DFT results

Crystal & Case & Functional & Remark & ⁶⁷Zn C_Q [MHz] & Asymmetry η$_Q$ of the quadrupole coupling tensor \\
\hline
amorphous InGaZnO4 & Zn atom (neighbours O at 1.90, 1.96 and 1.99 Å; H at 1.63 Å; nearest metal Ga at 2.95 Å; 1.63 Å from the defect) at an O vacancy holding one H (charge +1; as H on metal; the missing O was bonded to 3 In and 1 Zn; nearest metals Zn at 1.8 Å, In at 2.2 Å, In at 2.3 Å, In at 2.5 Å and Zn at 3.0 Å) & HSE06 on r2SCAN geometries & such values missed their lab check; a learned potential made the glass & -14.8 & 0.56 \\